With PET-OMat-S (machine-learned potential), we obtain for monoclinic PdRuSi₂ (P2₁) a volume per atom of 13.5 Å³/atom.
With optB88-vdW, we obtain for monoclinic O₄ScTa (P2₁/c) ((001)-plane biaxial strain: -1.2%) (remark: doubtful) an electron effective mass of 1.50 m_0.
Calculations on α-quartz GeO₂ (P3₂21) ((0001)-plane biaxial strain: +3%) with LAK yield a strain energy per atom of 4.153 meV/atom and an average in-plane stress (tensile positive) of 2.050 GPa.
With r2SCAN meta-GGA, we obtain for monoclinic Mo₂TaW₂ (C2/m) ((001)-plane biaxial strain: +1.6%) a calculated band gap Eg of 0.00 eV.
With r2SCAN meta-GGA, we obtain for tetragonal As₃ClMgZr₂ (P4/mmm) a calculated band gap Eg of 0.00 eV.
With GGA-PBEsol, we obtain for hexagonal AsIn (P6₃mc) (in the InSb lattice) a lowest zone-centre optic mode frequency (negative when imaginary) of 47.33 cm⁻¹.
With GGA-PBE, we obtain for triclinic ordered Hf₀.₂₅Zr₀.₇₅O₂ (P1) ((001)-plane biaxial strain: -1.5%) a strain energy per atom of 6.607 meV/atom and an average in-plane stress (tensile positive) of -5.750 GPa.
Calculations on trigonal C₂GaV (P3m1) (-0.75% [0001] uniaxial strain) with GGA-PBE yield a volume per atom of 12.2 Å³/atom.
With r2SCAN+rVV10, we obtain for orthorhombic CdGeO₅Sr₂ (Pmm2) an electronic density of states near the Fermi level (within about 0.2 eV) of 0.134 states/eV per atom.
With MACE-MPA-0 (machine-learned potential), we obtain for a sheet of MnCl2 (remark: not the ground state) a mean in-plane stiffness (2D Young's modulus) of 20.77 N/m.
Calculations on VRuSi (F-43m) with DFT-LDA (remark: without LO-TO splitting) yield a highest phonon wavenumber at q = 0 (without LO–TO splitting) of 296 cm⁻¹.
Calculations on Ga2AlBN4 (Pm) with PET-OMat-S+D3(BJ) (machine-learned potential) yield an enthalpy of formation of -0.83 eV atom⁻¹.